Calculated properties

| formula | space group | functional | result |
|---|---|---|---|
| RbInSe | Cmcm, no. 63 | MACE-MPA-0 (machine-learned potential) | mean atomic volume 35.5 A^3/atom |
| Au2In | I4/mmm, no. 139 | DFT (r2SCAN) | density of states within about 0.2 eV of the Fermi energy 0.309 states/eV per atom; Fermi velocity averaged over the Fermi surface 12.34 10⁵ m/s; Drude plasma energy ħω_p averaged over directions 8.437 eV; Drude ħω_p (ab-plane component) 8.511 eV; free-carrier plasma energy in the c direction 8.286 eV; ρ × λ (directional average) 9.298 10⁻¹⁶ Ω m² |
| ScPt2Si2 | C2/m, no. 12 | r2SCAN+SOC | E_f -0.98 eV/atom |
| Ca4Mg2SbAsBi2 | Cm, no. 8 | DFT (r2SCAN) | hole effective mass mh* harmonically averaged over directions 0.228 m0 |